{"compound": "Al1 La2 N1 O4 Sr1", "space_group": "#140", "method": "HSE06", "formation energy from the elements [eV per atom]": -2.8}
{"compound": "orthorhombic Ni3Sn2", "method": "r2SCAN", "shear modulus μ [GPa]": 68, "Young's modulus [GPa]": 178}
{"compound": "Si1 V1 Zr1", "space_group": "#129", "method": "PBEsol", "bulk modulus K [GPa]": 167}
{"compound": "Ag2 Be1 Se4 Si1 (103) surface", "space_group": "#82", "method": "r2SCAN", "surface formation energy [J/m²]": 0.5}
{"compound": "Au1 Ga1 Mg1", "space_group": "#216", "method": "RPA on RPBE's orbitals, for r2SCAN's lowest face", "RPA surface energy [J/m²]": 0.94}
{"compound": "Ba1 O4 Tb2", "space_group": "#12", "method": "HSE06", "remark": "4f levels left out", "theoretical E_gap [eV]": 4.6}
{"compound": "Hf2 N2 Te1", "space_group": "#164", "method": "r2SCAN", "shear modulus μ [GPa]": 79, "Young's modulus [GPa]": 201}
{"compound": "LuSc2WRu4", "space_group": "I4/mmm", "system": "(101) surface", "method": "r2SCAN", "surface formation energy [J/m²]": 2.2}
{"compound": "La4 O21 Ta4 Ti1 Tl6", "space_group": "#83", "method": "r2SCAN", "D_calc [g/cm3]": 7.10, "decomposition energy ΔEd (compound minus competing phases) [meV per atom]": 106, "cohesive energy (E_coh) [eV per atom]": 6.15}
{"compound": "B2 Ca1 O6 Sn1", "space_group": "#148", "method": "r2SCAN", "decomposition energy ΔEd (compound minus competing phases) [meV per atom]": -16}
{"compound": "Mg3WN4", "space_group": "Pm", "method": "r2SCAN+rVV10", "shear modulus μ [GPa]": 65, "Young's modulus [GPa]": 169}
{"compound": "Ba3 Na1 S3 Si1", "space_group": "#217", "method": "r2SCAN", "shear modulus μ [GPa]": 20, "Young's modulus [GPa]": 50}
{"compound": "Ge3 O9 Rh2", "space_group": "#15", "method": "r2SCAN", "OER overpotential [V]": 0.38, "reaction Gibbs energy ΔG of the OH-to-O step [eV]": 1.42, "ΔG_OH* [eV]": 0.50, "absolute deviation of ΔG_O − ΔG_OH from 1.6 eV [eV]": 0.18}
{"compound": "scheelite hafnium germanate", "system": "Au(i)", "method": "r2SCAN, against HSE06's band edges", "EC − ED [eV]": 2.30, "acceptor CTL w.r.t. VBM [eV]": 4.18, "distance of the deepest charge transition level from the closer band edge [eV]": 2.30}
{"compound": "Be3 Te4 Zn1 (110) surface", "space_group": "#215", "method": "r2SCAN", "surface formation energy [J/m²]": 0.4}
{"compound": "Ni24Ru3OsZn4", "space_group": "Pm-3m", "method": "r2SCAN", "formation energy from the elements [eV per atom]": 0.0}